Simulation summary

Q: What does r²SCAN+rVV10 give for C14H12O5S (space group P-1)?
A: The me* (DOS) is 13 mₑ, the effective density of states in the conduction band at room temperature is 1.1e+21 per cm³, the energy separation between the two lowest conduction bands is 0.02 eV, the mh* is 27 mₑ, the mdh* is 11 mₑ and the valence band effective density of states Nv at room temperature is 9.5e+20 per cm³.